Simulation summary

Formula  Case  Theory  Remark  Result
clean (0001) surface of ruthenium  reaction Ru(dmbd)(CO)3 → Ru(dmbd)(CO)2* + CO* (Ru(dmbd)(CO)3 = tricarbonyl(2,3-dimethylbutadiene)ruthenium) at a full inhibitor layer of acetic acid (bound by AcOH → C2H3O2* + ½ H2; 7.6 per nm²), 1.57 nm² supercell  rev-vdW-DF2//r2SCAN+rVV10  not checked against measurements; a surface atom is drawn up, over an unknown barrier; other bonds change too; the inhibitors move aside, over an unknown barrier; the top may be a constrained point on the way into the layer  ΔE‡ relative to the separated reactants 5.04 eV
amorphous Al₂O₃ surface with an OH density of 7.2 nm⁻²  reaction [C3H7O]* + MoO2Cl2 → Cl* + [C3H7O]MoO2Cl at a full inhibitor layer of isopropanol (bound by iPrOH + OH* → C3H7O* + H2O; 3.6 per nm²), 1.11 nm² supercell  optB88-vdW//r2SCAN+rVV10  not checked against measurements; from a constrained structure, not a true saddle; one patch of a glass that a learned potential made; the constraint may raise the top; the slab has a lower form; the true top may be higher  ΔE‡ relative to the separated reactants 0.08 eV; Ea from the adsorbed state 0.66 eV
pristine (100) surface of TiN  reaction [C6H13S]* + Ru(EtCp)2 → EtCp* + [C6H13S]Ru(EtCp) (Ru(EtCp)2 = bis(ethylcyclopentadienyl)ruthenium) at a full inhibitor layer of hexanethiol (bound by HexSH → C6H13S* + ½ H2; 5.6 per nm²), 1.78 nm² supercell  optB88-vdW//r2SCAN+rVV10  not checked against measurements; a surface atom is drawn up, over an unknown barrier; from a constrained structure, not a true saddle; its electronic state is in doubt  ΔE‡ relative to the separated reactants 10.11 eV; Ea from the adsorbed state 10.77 eV
bare W(110)  reaction [C2H6N]* + Hf(MeCp)2Me(OMe) → Me* + [C2H6N]Hf(MeCp)2(OMe) (Hf(MeCp)2Me(OMe) = methoxo(methyl)bis(methylcyclopentadienyl)hafnium) at a full inhibitor layer of bis(dimethylamino)dimethylsilane (bound by SiMe2(NMe2)2 → SiC4H12N* + C2H6N*; 1.3 per nm²), 1.48 nm² cell  r2SCAN+rVV10  not checked against measurements; from a constrained structure, not a true saddle  ΔE‡ relative to the separated reactants 2.01 eV; Ea from the adsorbed state 2.80 eV
methyl-functionalized amorphous SiO₂ (model of SiOCH) with 2.8 Si-CH₃/nm² and 1.4 OH/nm²  reaction O-[C10H23Si]* + Ru(EtCp)2 → O-Ru(EtCp)* + [C10H23Si]EtCp (Ru(EtCp)2 = bis(ethylcyclopentadienyl)ruthenium) at a full inhibitor layer of (dimethylamino)dimethyl(octyl)silane (bound by SiMe2(nOct)(NMe2) + H* → SiC10H23* + C2H7N; 0.7 per nm²), 1.45 nm² supercell  rev-vdW-DF2//r2SCAN+rVV10  not checked against measurements; a higher saddle may lie on the way; from a constrained structure, not a true saddle; one patch of a glass that a learned potential made; the slab may have a lower form  ΔE‡ relative to the separated reactants 2.86 eV; Ea from the adsorbed state 3.49 eV
hydrogenated amorphous silicon carbonitride (SiCN:H) with 21% H (modelled as Si46N32C26H28)  reaction Si-C + H2O → Si-OH + H-C of one molecule with one Si-C bond, lowest found in a search over such bonds  rev-vdW-DF2 on r2SCAN+rVV10 geometries  barely checked against measurements; the glass is a bond-switching model; this glass's gap and easiest reactions may be those of defects; probably about 0.2 eV too low, to judge by coupled cluster on molecules  E(TS) − E(free molecule) − E(empty glass) 0.27 eV
amorphous WO3 with 4.1 OH per nm² (a model of tungsten's native oxide), carrying the product of Mo(CO)6 → Mo(CO)5* + CO  reaction Mo(CO)5* + H2 → Mo(CO)4(H2)* + CO, 1.46 nm² supercell  rev-vdW-DF2//r2SCAN+rVV10  not checked against measurements; one patch of a glass that a learned potential made; the ligand could probably leave far faster unaided; the precursor's own reaction is doubtful; the reference surface relaxed to a lower form; the saddle may be that of another motion  ΔE‡ relative to the separated reactants 1.22 eV
native cobalt oxide, modelled as wurtzite CoO(0001) with 5.7 bridging OH/nm²  reaction [C2H3O2]* + Ru(tmm)(CO)3 → [C2H3O2]Ru(tmm)(CO)2* + CO (Ru(tmm)(CO)3 = tricarbonyl(trimethylenemethane)ruthenium) at a full inhibitor layer of acetic acid (bound by AcOH + OH* → C2H3O2* + H2O; 5.7 per nm²), 1.40 nm² supercell  r2SCAN+rVV10  not checked against measurements; an unconfirmed saddle  ΔE‡ relative to the separated reactants 1.79 eV; Ea from the adsorbed state 2.21 eV
a-SiOₓ (x = 1.75, Si₄₀O₇₀ model)  reaction Si-O + HF → Si-F + H-O of one molecule with one Si-O bond, one representative reaction site, 1.63 Å bond, target Si linked to 3 O and 1 Si, leaving-group O linked to 2 Si at 147° to that bond  r2SCAN+rVV10  barely checked against measurements; the glass is a bond-switching model; probably about 0.2 eV too low, to judge by coupled cluster on molecules; the attacked bond doesn't fully break  E(TS) − E(free molecule) − E(empty glass) 1.17 eV; barrier to reaction from the molecule's energetically most favourable state beside the bond 1.59 eV
amorphous HfO2 with 6.7 OH per nm²  reaction O-H* + Hf(NMe2)4 → O-Hf(NMe2)3* + HNMe2 (Hf(NMe2)4 = tetrakis(dimethylamido)hafnium) at a full inhibitor layer of iodoethane (bound by EtI → C2H5* + I*; 1.7 per nm²), 1.19 nm² cell  HSE06-D3(BJ)//r2SCAN+rVV10  not checked against measurements; one patch of a glass that a learned potential made; other bonds change too  ΔE‡ relative to the separated reactants -1.69 eV; change in transition-state energy on inhibition, inhibited minus uninhibited, most favourable site on each surface 0.36 eV; ΔE, separated reactants → adsorbed products -2.40 eV; overall energy change of reaction from isolated reactants to isolated products -1.39 eV
amorphous Ta₂O₅ surface with an OH density of 4.7 nm⁻²  reaction O-H* + Ru(EtCp)2 → O-Ru(EtCp)* + EtCpH (Ru(EtCp)2 = bis(ethylcyclopentadienyl)ruthenium) at a full inhibitor layer of butylphosphonic acid (bound by BuPO3H2 + OH* → PC4H10O3* + H2O; 4.7 per nm²), less one molecule per cell,, 1.27 nm² supercell  rev-vdW-DF2//r2SCAN+rVV10  not checked against measurements; from a constrained structure, not a true saddle; one patch of a glass that a learned potential made; the reference layer relaxed to a lower form; the slab has a lower form  ΔE‡ relative to the separated reactants 2.60 eV; Ea from the adsorbed state 3.28 eV; change in transition-state energy on inhibition, inhibited minus uninhibited, most favourable site on each surface 2.32 eV
clean (111) surface of copper  reaction C4H10N* + H2 → BuNH2 + H* at a full inhibitor layer of butylamine (bound by BuNH2 → C4H10N* + ½ H2; 6.1 per nm²), 1.48 nm² supercell  r2SCAN+rVV10  this method missed its lab check on layers' densities and losses; a higher saddle may lie on the way; an unconfirmed saddle; the saddle may be that of another motion  ΔE‡ relative to the separated reactants 0.69 eV; maximum barrier from a local minimum on the reaction path 0.27 eV
amorphous Si₃N₄ surface with 4.3 NH₂ nm⁻² and 4.3 NH nm⁻²  reaction [C6H5S]* + MoO2Cl2 → Cl* + [C6H5S]MoO2Cl at a full inhibitor layer of benzenethiol (bound by PhSH + NH2* → C6H5S* + NH3; 3.4 per nm²), less one molecule per cell,, 1.16 nm² supercell  r2SCAN+rVV10  not checked against measurements; its edge-sharing tetrahedra may be unusually reactive; one patch of a glass that a learned potential made; the slab has a lower form  ΔE‡ relative to the separated reactants 1.10 eV; Ea from the adsorbed state 2.13 eV; ΔE, separated reactants → adsorbed products -0.77 eV; overall energy change of reaction from isolated reactants to isolated products 0.08 eV
amorphous silicon oxycarbide with 9% C and no H (modelled as Si42C10O64)  reaction Si-C + NH3 → Si-NH2 + H-C of one molecule with one Si-C bond, at one 1.97 Å bond picked as typical, with the attacked Si bonded to 3 O and 1 C, and the leaving C to 4 Si at angles of 100°, 110° and 111° to the bond  rev-vdW-DF2 on r2SCAN+rVV10 geometries  barely checked against measurements; the glass is a bond-switching model; probably about 0.2 eV too low, to judge by coupled cluster on molecules  E(TS) − E(free molecule) − E(empty glass) 3.40 eV
amorphous SiCN:H with a hydrogen content of 39 at.% (simulation cell Si₃₆N₂₂C₂₈H₅₄)  reaction Si-N + H2S → Si-SH + H-N of one molecule with one Si-N bond, one 1.77 Å Si–N linkage selected for low TS energy, attack at the Si center bearing 2 N and 2 C, leaving N carrying 1 H and 2 Si at 116° and 118° to the linkage  r2SCAN on r2SCAN+rVV10 geometries  barely checked against measurements; the glass is a bond-switching model; probably about 0.2 eV too low, to judge by coupled cluster on molecules; the highest of 2 saddles; the attacked bond doesn't fully break; a higher saddle may lie on the way  E(TS) − E(free molecule) − E(empty glass) 0.44 eV; barrier to reaction from the molecule's energetically most favourable state beside the bond 0.60 eV
ZrO₂ in the amorphous state  reaction Zr-O + H2O → Zr-OH + H-O of one molecule with one Zr-O bond, one bond chosen as representative, 2.02 Å long, coordination 7 O at the attacked Zr and 3 Zr at the leaving O, angles to the bond at that O 107° and 145°  rev-vdW-DF2 on r2SCAN+rVV10 geometries  barely checked against measurements; a learned potential made the glass; other bonds change too; probably about 0.2 eV too low, to judge by coupled cluster on molecules; the search is unsure in glasses with a metal; the attacked bond doesn't fully break  E(TS) − E(free molecule) − E(empty glass) 1.53 eV
amorphous SiBCN with 8% H (modelled as Si28B24N54C8H10)  reaction Si-N + NH3 → Si-NH2 + H-N of one molecule with one Si-N bond, at one 1.74 Å bond picked as typical, with the attacked Si bonded to 4 N, and the leaving N to 1 B and 2 Si at angles of 116° and 121° to the bond  r2SCAN+rVV10  barely checked against measurements; the glass is a bond-switching model; other bonds change too; this glass's gap and easiest reactions may be those of defects; probably about 0.2 eV too low, to judge by coupled cluster on molecules; the attacked bond doesn't fully break  E(TS) − E(free molecule) − E(empty glass) 2.27 eV; barrier to reaction from the molecule's energetically most favourable state beside the bond 1.90 eV
clean (0001) surface of cobalt  reaction [C2H5O]* + Ru(EtCp)2 → EtCp* + [C2H5O]Ru(EtCp) (Ru(EtCp)2 = bis(ethylcyclopentadienyl)ruthenium) at a full inhibitor layer of ethanol (bound by EtOH → C2H5O* + ½ H2; 5.4 per nm²), 1.47 nm² supercell  r2SCAN+rVV10  not checked against measurements; a higher saddle may lie on the way; an inhibitor lifts off the surface, over an unknown barrier; an unconfirmed saddle  ΔE‡ relative to the separated reactants 2.90 eV; Ea from the adsorbed state 3.54 eV
organosilicate glass (SiCOH) with one methyl group to each Si (modelled as Si22C22O33H66)  reaction Si-CH3 + H2 → Si-H + CH4 of one molecule with one Si-CH3 bond, at one 1.85 Å bond picked as typical, with the attacked Si bonded to 3 O and 1 C, and the leaving C to 3 H and 1 Si at angles of 110°, 111° and 112° to the bond  rev-vdW-DF2 on r2SCAN+rVV10 geometries  barely checked against measurements; the glass is a bond-switching model; other bonds change too; probably about 0.2 eV too low, to judge by coupled cluster on molecules  E(TS) − E(free molecule) − E(empty glass) 3.04 eV; barrier to reaction from the molecule's energetically most favourable state beside the bond 3.01 eV
bare Mo(110)  reaction MoO2Cl2 → MoOCl2* + O* at a full inhibitor layer of CF3COOH (bound by CF3COOH → C2OF3* + O* + ½ H2; 3.9 per nm²), 1.54 nm² cell  r2SCAN+rVV10  not checked against measurements; its electronic state is in doubt  ΔE‡ relative to the separated reactants -1.57 eV; Ea from the adsorbed state 0.36 eV; change in transition-state energy on inhibition, inhibited minus uninhibited, most favourable site on each surface 3.59 eV
amorphous Hf2Si2O5N2  reaction Hf-N + NH3 → Hf-NH2 + H-N of one molecule with one Hf-N bond, at one 2.01 Å bond picked for a low transition state and for a low product, with the attacked Hf bonded to 4 O and 2 N, and the leaving N to 2 Si and 1 Hf at angles of 121° and 138° to the bond  r2SCAN on r2SCAN+rVV10 geometries  barely checked against measurements; a learned potential made the glass; other bonds change too; probably about 0.2 eV too low, to judge by coupled cluster on molecules; the search is unsure in glasses with a metal; the attacked bond doesn't fully break; a higher saddle may lie on the way  E(TS) − E(free molecule) − E(empty glass) 0.02 eV
bare Pt(111)  reaction MoO2Cl2 → MoO2Cl* + Cl* at a full inhibitor layer of aniline (bound by aniline → aniline*; 1.8 per nm²), less one molecule per cell,, 1.67 nm² cell  rev-vdW-DF2//r2SCAN+rVV10  not checked against measurements  ΔE‡ relative to the separated reactants -1.43 eV; Ea from the adsorbed state 0.21 eV; change in transition-state energy on inhibition, inhibited minus uninhibited, most favourable site on each surface -0.33 eV; ΔE, separated reactants → adsorbed products -1.89 eV
silicon-rich amorphous SiN:H network in which H makes up 13% of the atoms (Si₅₂N₅₆H₁₆ cell)  reaction Si-Si + HF → Si-F + H-Si of one molecule with one Si-Si bond, at a representative 2.41 Å Si–Si bond, attacked Si coordinated by 1 H, 2 N and 1 Si, leaving Si by 3 N and 1 Si at 107°, 110° and 111° to the bond  r2SCAN on r2SCAN+rVV10 geometries  barely checked against measurements; the glass is a bond-switching model; other bonds change too; probably about 0.2 eV too low, to judge by coupled cluster on molecules  E(TS) − E(free molecule) − E(empty glass) 1.64 eV; barrier to reaction from the molecule's energetically most favourable state beside the bond 1.55 eV
Si(100)-(2×1) surface with one OH and one H per dimer and all OH groups aligned on one side of the row  reaction O-[C3H9Si]* + Ru(EtCp)2 → O-Ru(EtCp)* + [C3H9Si]EtCp (Ru(EtCp)2 = bis(ethylcyclopentadienyl)ruthenium) at a full inhibitor layer of (dimethylamino)trimethylsilane (bound by SiMe3(NMe2) + H* → SiC3H9* + C2H7N; 3.4 per nm²), less one molecule per cell,, 1.18 nm² supercell  optB88-vdW//r2SCAN+rVV10  not checked against measurements; from a constrained structure, not a true saddle  ΔE‡ relative to the separated reactants 3.64 eV; Ea from the adsorbed state 4.90 eV
(111) surface of diamond covered with hydrogen except at the reaction site  reaction C2H2(g) → C2H2* (addition to dangling bonds; one C atom bonds to each site) at two neighbouring top atoms (bare C and bare C), 0.88 nm² surface cell  ωB97M-V//r2SCAN+rVV10  r2SCAN+rVV10 missed its lab check on barriers; a spin crossing wasn't calculated; a structure isn't fully relaxed; its electronic state is in doubt  ΔETS with reactants at infinite separation as reference -0.11 eV
amorphous InGaZnO₄ surface with an OH density of 6.9 nm⁻²  reaction [C4H9S]* + Ru(EtCp)2 → EtCp* + [C4H9S]Ru(EtCp) (Ru(EtCp)2 = bis(ethylcyclopentadienyl)ruthenium) at a full inhibitor layer of butanethiol (bound by BuSH + OH* → C4H9S* + H2O; 5.2 per nm²), 1.16 nm² supercell  rev-vdW-DF2//r2SCAN+rVV10  not checked against measurements; from a constrained structure, not a true saddle; one patch of a glass that a learned potential made; the slab has a lower form  ΔE‡ relative to the separated reactants 2.72 eV; Ea from the adsorbed state 3.35 eV